Simulation summary

[PBE] BaTaO3 in Pm-3m: B_0 = 178 GPa